DFT results

r²SCAN+rVV10 predicts that the (131) surface plane of monoclinic Ca$_2$SbN$_3$ [C2/m, #12] has a surface energy γ of 1.00 J/m².
r²SCAN+rVV10 gives the (10-10) surface plane of trigonal LiHg$_{33}$Ga$_3$Se$_{36}$ [P31m, #157] a surface energy γ of 0.31 J/m².
r²SCAN predicts that the (111) surface plane of cubic Zn$_6$SnO$_8$ [Fm-3m, #225] has a surface energy γ of 0.77 J/m².
r²SCAN+U gives the (10-13) surface of CuBe2AlO4 [P-3m1] a surface energy γ of 1.61 J/m².
r²SCAN predicts that the (11-1) surface plane of monoclinic AlIr$_2$O$_6$ [P2$_1$/c, #14] has a surface energy γ of 1.60 J/m².
r²SCAN gives the (010) surface plane of orthorhombic CsW$_2$O$_6$ [Cmmm, #65] a surface energy γ of 0.28 J/m².
r²SCAN gives the (001) surface plane of monoclinic HfHg [P2$_1$/m, #11] a surface energy γ of 0.44 J/m².
r²SCAN+rVV10 gives the (301) surface plane of tetragonal BeTe [P4$_2$/mnm, #136] a surface energy γ of 0.47 J/m².
r²SCAN predicts that the (0001) surface of Na4Bi3TaO12 [R-3] has a surface energy γ of 0.36 J/m².
r²SCAN+rVV10 gives the (11-1) surface plane of triclinic K$_2$PbSnBr$_2$Cl$_4$ [P1, #1] a surface energy γ of 0.25 J/m².
r²SCAN predicts that the (010) surface plane of orthorhombic Y$_3$Ni$_{13}$Ru$_2$ [Cmmm, #65] has a surface energy γ of 2.10 J/m².
r²SCAN+rVV10 predicts that the (10-11) surface plane of rhombohedral GaAl$_4$N$_5$ [R3m, #160] (remark: may be polar) has a surface energy γ of 3.18 J/m².
r²SCAN predicts that the (11-20) surface plane of hexagonal MnAuSe$_2$ [P6$_3$/mmc, #194] has a surface energy γ of 0.39 J/m².
r²SCAN predicts that the (010) surface plane of triclinic In$_{14}$CrGe$_6$S$_{28}$ [P-1, #2] (remark: perhaps lowered by a distortion) has a surface energy γ of 0.37 J/m².
r²SCAN+rVV10 predicts that the (001) surface plane of orthorhombic PtAg$_2$ [Cmcm, #63] has a surface energy γ of 1.43 J/m².
r²SCAN gives the (110) surface of NdWN3 [Pca21] (remark: perhaps lowered by a distortion) a surface energy γ of 1.40 J/m².
r²SCAN+rVV10 gives the (010) surface plane of monoclinic Na$_7$Mg$_8$CdOF$_{23}$ [Pm, #6] a surface energy γ of 0.78 J/m².
r²SCAN gives the (10-1) surface plane of triclinic Hf$_{15}$WO$_{32}$ [P1, #1] a surface energy γ of 1.60 J/m².
r²SCAN predicts that the (121) surface of MgGaAlO4 [Imma] (remark: may be polar) has a surface energy γ of 1.83 J/m².
r²SCAN gives the (101) surface plane of orthorhombic Cu$_2$GeSe$_2$S [Imm2, #44] a surface energy γ of 0.30 J/m².
r²SCAN predicts that the (11-23) surface plane of MgZn2-type ZrOs$_2$ has a surface energy γ of 2.90 J/m².
r²SCAN+rVV10 predicts that the (0001) surface plane of trigonal InSnNb$_2$S$_4$ [P3m1, #156] has a surface energy γ of 0.25 J/m².
r²SCAN gives the (100) surface plane of cubic Bi$_3$Al$_5$O$_{12}$ [Ia-3d, #230] a surface energy γ of 1.21 J/m².
r²SCAN gives the (211) surface of Lu3Bi5O12 [I-43m] (remark: may be polar) a surface energy γ of 0.91 J/m².
r²SCAN gives the (101) surface plane of orthorhombic CaRh$_3$Si$_2$ [Imma, #74] a surface energy γ of 1.75 J/m².
r²SCAN+rVV10 gives the (103) surface plane of tetragonal TiZnSb$_2$ [I-42d, #122] (remark: may be polar) a surface energy γ of 0.87 J/m².
r²SCAN gives the (14-50) surface of Ge2SiN4 [R-3] a surface energy γ of 2.19 J/m².
r²SCAN+U gives the (001) surface of La17GdCu6O36 [C2/m] a surface energy γ of 1.11 J/m².
r²SCAN predicts that the (10-1) surface plane of monoclinic Ag$_3$As$_2$O$_7$ [P2$_1$/c, #14] has a surface energy γ of 0.30 J/m².
r²SCAN gives the (111) surface plane of monoclinic SrCaMgTeO$_6$ [Pc, #7] a surface energy γ of 1.43 J/m².
r²SCAN predicts that the (110) surface of NaGaSe2 [I4/mcm] has a surface energy γ of 0.19 J/m².
r²SCAN gives the (331) surface plane of cubic Li$_2$CuZn [Fm-3m, #225] a surface energy γ of 0.81 J/m².